Simulation summary

When a loss peak (mostly the O-H stretch of hydrogen-bonded OH bonded to Si) in the infrared difference spectrum (after less before, reacting groups only, field normal to the surface, 20 cm-1 line width) of the step O-HfCl3* + iPrOH → O-HfCl2(OiPr)* + HCl (earlier: HfCl4 binds at O-H and loses Cl as HCl) on α-cristobalite SiO2(101) with 4.9 single silanols per nm² (1.6 nm² cell) is calculated with r2SCAN+rVV10 (remark: such values missed their lab check in r2SCAN+rVV10; the product may have lower forms), the harmonic frequency is 3634 cm-1.